At the r2SCAN level, interstitial Zn (Zn_i) in rhombohedral perovskite lanthanum aluminum oxide shows a Bader charge of the Zn atom (defect charge +2) of 1.21 e, a Bader charge of the Zn atom (defect charge +1) of 1.03 e and a Bader charge of the Zn atom (defect charge -1) of 0.48 e.